Calculated properties

Compound, Space group, System, Method, Remark, Result
monoclinic Co₃Fe₅, C2/m, (001)-plane biaxial strain: +1.2%, GGA-PBEsol, -, lattice constant a 4.914 Å; lattice constant b 8.005 Å; lattice constant c 4.585 Å; density 8.515 g/cm³; mean distance to the nearest neighbour 2.413 Å; shortest distance from Fe to its first shell of neighbours 2.410 Å
trigonal BrCu₂Sb, P3m1, -, GGA-PBEsol, -, density of states within about 0.2 eV of the Fermi level 0.233 states/eV per atom
tetragonal Cd₂SSe, P4/mmm, -, r2SCAN+rVV10, doubtful: so small a gap may close between the k-points, calculated band gap 0.10 eV
monoclinic CdMg₃O₄, P2/m, at the lattice parameters of Mg₃ZnO₄, SevenNet-0 (machine-learned potential), -, bulk modulus 201 GPa